crystal & symmetry & method & result \\
\hline
fluorite-type CuAl$_2$ & Fm-3m, no. 225 & r2SCAN meta-GGA & least plasma energy over polarisations 8.18 eV; share of sunlight that a flat surface absorbs 29 %; plasmonic quality −ε1/ε2 at 555 nm 0.00; reflectance at 555 nm 32 %; transmittance of daylight through a film 10 nm thick 45 %; contrast of the reflectance between polarisations at 555 nm 0 points \\
Y$_2$CuO$_2$ & I4/mmm, no. 139 & r2SCAN, for the best-conducting or the mean polarisation & energy of the lowest plasmon for the best-conducting or the mean polarisation 1.98 eV \\